Simulation summary

## SrB6 (space group Pm-3m)
revPBE+D3 results
formation energy per atom: -0.47 eV per atom
measured: formation enthalpy = -50.4 kcal/mol (298 K)

## AlZrNi₂ (space group Fm-3m, cubic)
RPBE results
formation energy per atom: -0.60 eV per atom